DFT results

crystal, symmetry, method, Voigt–Reuss–Hill shear modulus [GPa], Hill-averaged Young's modulus [GPa], highest Γ-point phonon frequency of the simulation cell [cm^-1], ΔH_mix relative to CuI (F-43m) and AuI (F-43m) [meV per atom], Poisson's ratio (Voigt–Reuss–Hill average), isotropic aggregate V_P [km s⁻¹]
CuAu3I4 (copper gold iodide), "P-43m, cubic", PBEsol, 8.34, 23.62, 141.4, 4.833, 0.415, 2.712